[rev-vdW-DF2//r2SCAN+rVV10] a-SiO₂ with an OH site density of 4.1 sites/nm², bis(ethylcyclopentadienyl)ruthenium adsorbed on a full inhibitor layer of 2,2,6,6-tetramethyl-3,5-heptanedione (enol) (bound by Hthd + OH* → C11H19O2* + H2O; 1.4 per nm²), less one molecule per cell,, 1.45 nm² cell (remark: not checked against measurements; one patch of a glass that a learned potential made; the slab has a lower form): molecular ΔE_ads (negative for binding) = -0.93 eV
[rev-vdW-DF2//r2SCAN+rVV10] amorphous MoO₃ with 4.1 × 10¹⁴ OH/cm² (model of Mo native oxide), HfCl4 adsorbed on a full inhibitor layer of acetylacetone (enol) (bound by Hacac + OH* → C5H7O2* + H2O; 4.1 per nm²), less one molecule per cell,, 1.46 nm² cell (remark: not checked against measurements; a better pose may have been missed; one patch of a glass that a learned potential made; the inhibitor has turned some surface atoms into loose molecules, and may etch; the reference layer relaxed to a lower form): molecular ΔE_ads (negative for binding) = -0.85 eV
[optB88-vdW//r2SCAN+rVV10] a-HfO₂ with an OH site density of 6.7 sites/nm², tetrakis(dimethylamido)hafnium adsorbed on a full inhibitor layer of acetylacetone (enol) (bound by Hacac + OH* → C5H7O2* + H2O; 3.3 per nm²), 1.19 nm² cell (remark: not checked against measurements; one patch of a glass that a learned potential made): molecular ΔE_ads (negative for binding) = -1.00 eV
[rev-vdW-DF2//r2SCAN+rVV10] amorphous Si₃N₄, surface groups: 4.3 NH₂/nm² + 4.3 NH/nm², 1,2-ethanedithiol adsorbed, 1.16 nm² cell (remark: not checked against measurements; one patch of a glass that a learned potential made; the slab has a lower form): molecular ΔE_ads (negative for binding) = -0.74 eV
[rev-vdW-DF2//r2SCAN+rVV10] bare tungsten(110), dicarbonyl(methylcyclopentadienyl)(nitrosyl)molybdenum adsorbed on a full inhibitor layer of aniline (bound by aniline → C6H6N* + ½ H2; 2.0 per nm²), 1.48 nm² cell (remark: not checked against measurements): molecular ΔE_ads (negative for binding) = -3.47 eV
[rev-vdW-DF2//r2SCAN+rVV10] bare TiN(100), MoCl5 adsorbed on a full inhibitor layer of pyridine (bound by pyridine → C5H4N* + ½ H2; 4.5 per nm²), less one molecule per cell,, 1.78 nm² cell (remark: not checked against measurements): molecular ΔE_ads (negative for binding) = -2.45 eV
[optB88-vdW//r2SCAN+rVV10] amorphous Al₂O₃ (7.2 OH/nm²) after the reaction Mo(C₆H₆)₂ → Mo(C₆H₆)* + C₆H₆, H2 adsorbed, 1.11 nm² cell (remark: not checked against measurements; one patch of a glass that a learned potential made; the precursor's own reaction is doubtful; the slab has a lower form): molecular ΔE_ads (negative for binding) = -0.30 eV
[rev-vdW-DF2//r2SCAN+rVV10] bare copper(111), bis(ethylcyclopentadienyl)ruthenium adsorbed on a full inhibitor layer of pyridine (bound by pyridine → C5H4N* + ½ H2; 4.7 per nm²), 1.48 nm² cell (remark: not checked against measurements): molecular ΔE_ads (negative for binding) = -0.53 eV
[optB88-vdW//r2SCAN+rVV10] bare molybdenum(110), HfCl4 adsorbed on a full inhibitor layer of butylphosphonic acid (bound by BuPO3H2 → PC4H10O3* + ½ H2; 5.9 per nm²), less one molecule per cell,, 1.54 nm² cell (remark: not checked against measurements; the reference layer relaxed to a lower form): molecular ΔE_ads (negative for binding) = -0.53 eV
[r2SCAN+rVV10] bare ruthenium(0001), (1-ethyl-1,4-cyclohexadiene)(ethylbenzene)ruthenium adsorbed on a full inhibitor layer of 3-hexyne (bound by hexyne → C6H9* + ½ H2; 3.2 per nm²), less one molecule per cell,, 1.57 nm² cell (remark: not checked against measurements): molecular ΔE_ads (negative for binding) = -0.69 eV